Computed values

| Crystal | Theory | Host lattice constant [Å] |
|---|---|---|
| Ce-activated {Lu12}[Al4Ga4](Al8Ga4)O48 | GGA-PBEsol | 11.947 |